First-principles data

## FeCo2 [#160], neutral missing iron atom (VFe) (6-fold site), Fe-rich environment, 24 atoms per supercell
PBEsol results
defect formation energy: 0.27 eV

## ZrPdSn [#194], neutral palladium-on-tin antisite (PdSn), 36 atoms per supercell, pure elements as reference
HSE06 results
remark: doubtful: it includes the strain energy of another functional's geometry
defect formation energy: -0.29 eV

## LiScNiSi [F-43m], neutral Li-on-Sc antisite, 32-atom cell, from the pure elements
MS2 results
remark: doubtful: it includes the strain energy of another functional's geometry
defect formation energy: 1.50 eV

## ordered GaAs0.4Sb0.6 [#8], neutral missing arsenic atom (VAs) (site 1 of 2), 30 atoms per supercell, pure elements as reference
r2SCAN+D3(BJ)-ATM results
remark: doubtful: a label or description may not fit the structure that was computed
defect formation energy: 3.40 eV

## FeCo5Al6 [Cmmm], neutral B interstitial, 36-atom cell, from the pure elements
PBEsol results
defect formation energy: 3.08 eV

## post-perovskite NaZnF3 [Cmcm], neutral Na vacancy, 30-atom cell, from the pure elements
r2SCAN results
defect formation energy: 6.12 eV

## AgAuSn [#216], neutral missing tin atom (VSn), 24 atoms per supercell, pure elements as reference
MACE-MPA-0 (machine-learned potential) results
defect formation energy: 1.55 eV

## SnGe5 [#4], neutral missing germanium atom (VGe) (site 4 of 5), Sn-rich environment, 24 atoms per supercell
r2SCAN results
defect formation energy: 2.25 eV